Calculated properties

[r2SCAN+rVV10] single Cl atom on a pristine freestanding 1H-WSe2 monolayer, at the top of the permeation barrier (remark: bonds of the sheet break open; new bonds form within the sheet): calculated gap between the filled and empty levels at Γ (in a periodic sheet of 81 atoms) = 0.45 eV